- acid-assisted hydrolytic rupture of the Si–Cl bond in Si(SiH₃)₃–Cl (a cluster mimicking halogen-etched silicon) by the H₃O⁺ ion in aqueous media, microsolvated by 6 additional H2O, c(etchant) = 1 mol/L, direct path without an adduct: LC-ωPBE-D3(BJ)/SMD//B3LYP-D4 (remark: this method missed its lab check; probably too high, as the hydronium must stay beside the bond) G(reactant complex) − G(separated reactants) at 25 °C 30.4 kJ/mol, activation free energy with respect to the isolated reactants at 25 °C (Si–Cl scission with Si–O formation and H transfer) 48.5 kJ/mol, ΔG_PC relative to isolated reactants (T = 25 °C) 32.6 kJ/mol
- the aqueous cleavage of the Si-O bond of Si(OH)2F-OSiH3 (a cluster model of SiO2) by F⁻, 6 further explicit waters, etchant at 1 mol/L, associative path: LC-ωPBE-D3(BJ)/SMD//B3LYP-D4 (remark: this method missed its lab check) G(reactant complex) − G(separated reactants) at 25 °C 2.1 kJ/mol, Gibbs free energy change at 25 °C from the separated reactants to transition state 1 (Si-F bond-forming step) 30.0 kJ/mol, ΔG of the adduct intermediate with respect to the separate reactants at 25 °C -0.2 kJ/mol, Gibbs free energy change ΔG on going from the separated reactants to the second TS (Si–O scission) at 25 °C 65.2 kJ/mol, ΔG_PC relative to isolated reactants (T = 25 °C) 23.5 kJ/mol